gas-phase reaction W(NEt2)6 → WH(NEt2)5 + EtN=CHMe / r²SCAN-D4//PBE0-D3(BJ) (remark: not checked against measurements) / ΔrH(298 K) 95.7 kJ/mol